First-principles data

DFT-r2SCAN predicts that a free-standing (110) nanofilm (thickness 1.82 nm) of titanium disilicide in Cmcm (32-layer slab, Si-terminated on both sides, outermost Si–Si interlayer spacing 0.40 Å before relaxation, transport along [001] at 300 K, projected onto atomic spheres) has a ballistic conductance projected onto layer 1 from the top (Si), normalised to the total of 3.6 %, a ballistic conductance projected onto layer 2 from the top (Si), normalised to the total of 1.9 %, a ballistic conductance projected onto layer 3 from the top (Si), normalised to the total of 2.9 %, a ballistic conductance projected onto layer 4 from the top (Ti), normalised to the total of 10.4 %, a ballistic conductance projected onto layer 5 from the top (Ti), normalised to the total of 8.1 % and a ballistic conductance projected onto layer 6 from the top (Si), normalised to the total of 0.8 %. DFT-r2SCAN gives a freestanding NW (wire axis ∥ [100], D = 1.02 nm) of titanium trialuminide in I4/mmm (D0_22 (TiAl3-type), 20-atom axial period as Al₁₅Ti₅, T = 300 K, axial transport, atomic-sphere projection) (remark: magnetic here, unlike the bulk, perhaps spuriously; functionals differ widely on its moments; a lower magnetic state may have been missed) a fraction of the ballistic conductance carried by undercoordinated atoms of 80.0 %. DFT-r2SCAN gives a free-standing (110) nanofilm (thickness 1.13 nm) of cobalt disilicide in Fm3̄m (thickness: 6 atomic layers, top-side adsorbate: ordered Cl at 5 atoms/nm², temperature: 300 K, transport direction: [11̄0], partitioning: atomic-sphere projection) a relative contribution of atomic layer 6 from the top (cobalt and silicon) to the ballistic conductance of 24.3 %. DFT-r2SCAN gives a free-standing (101̄0) nanofilm (thickness 0.79 nm) of niobium disilicide in P6₂22 (11-layer slab, Si-terminated on both sides, outermost Si–Si interlayer spacing 0.66 Å before relaxation, transport along [12̄10] at 300 K, projected onto atomic spheres) a ballistic conductance projected onto layer 7 from the top (Si), normalised to the total of 2.0 %, a ballistic conductance projected onto layer 8 from the top (Si), normalised to the total of 2.8 %, a ballistic conductance projected onto layer 9 from the top (Nb), normalised to the total of 27.7 %, a ballistic conductance projected onto layer 10 from the top (Si), normalised to the total of 2.2 % and a ballistic conductance projected onto layer 11 from the top (Si), normalised to the total of 10.4 %. DFT-r2SCAN gives a freestanding NW (wire axis ∥ [010], D = 1.02 nm) of titanium monosilicide in Pnma (20-atom Ti₁₀Si₁₀ repeat unit, axial transport at 300 K, atomic-sphere projection) (remark: magnetic here, unlike the bulk, perhaps spuriously; another spin state competes) a fraction of the ballistic conductance carried by undercoordinated atoms of 78.0 %. DFT-r2SCAN gives a free-standing (112̄0) nanofilm (thickness 1.05 nm) of Al₃Pd₂ in P3̄m1 (5-layer slab at 300 K, current in the [0001] direction, from site projections within atomic spheres) a relative contribution of atomic layer 1 from the top (aluminum and palladium) to the ballistic conductance of 22.6 %, a relative contribution of atomic layer 2 from the top (aluminum and palladium) to the ballistic conductance of 19.1 % and a relative contribution of atomic layer 3 from the top (aluminum and palladium) to the ballistic conductance of 16.7 %. DFT-r2SCAN predicts that a free-standing (100) nanofilm (thickness 5.01 nm) of iridium in Fm3̄m (26-layer slab at 300 K, current in the [011] direction, from site projections within atomic spheres) has a fraction of the ballistic conductance carried by layer 1 from the top of 4.7 %, a fraction of the ballistic conductance carried by layer 2 from the top of 3.8 %, a fraction of the ballistic conductance carried by layer 3 from the top of 3.5 %, a fraction of the ballistic conductance carried by layer 4 from the top of 3.7 %, a fraction of the ballistic conductance carried by layer 5 from the top of 3.6 % and a fraction of the ballistic conductance carried by layer 6 from the top of 3.6 %. DFT-r2SCAN predicts that a free-standing (100) nanofilm (thickness 3.15 nm) of AlOs in Pm3̄m (thickness 21 atomic layers, two Al-terminated surfaces, T = 300 K, I ∥ [010], resolved by atomic-sphere weights) has a ballistic conductance projected onto layer 1 from the top (Al), normalised to the total of 0.3 %, a ballistic conductance projected onto layer 2 from the top (Os), normalised to the total of 6.1 %, a ballistic conductance projected onto layer 3 from the top (Al), normalised to the total of 0.2 %, a ballistic conductance projected onto layer 4 from the top (Os), normalised to the total of 10.3 %, a ballistic conductance projected onto layer 5 from the top (Al), normalised to the total of 0.3 % and a ballistic conductance projected onto layer 6 from the top (Os), normalised to the total of 10.9 %. DFT-r2SCAN predicts that a free-standing (111) nanofilm (thickness 3.08 nm) of rhodium in Fm3̄m (thickness: 14 atomic layers, top-side adsorbate: ordered H at 8 atoms/nm², temperature: 300 K, transport direction: [101̄], partitioning: atomic-sphere projection) (remark: magnetic here, unlike the bulk, perhaps spuriously; functionals differ widely on its moments) has a fraction of the ballistic conductance carried by layer 6 from the top of 7.2 %, a fraction of the ballistic conductance carried by layer 7 from the top of 7.0 %, a fraction of the ballistic conductance carried by layer 8 from the top of 7.0 %, a fraction of the ballistic conductance carried by layer 9 from the top of 7.0 %, a fraction of the ballistic conductance carried by layer 10 from the top of 7.2 % and a fraction of the ballistic conductance carried by layer 11 from the top of 6.9 %.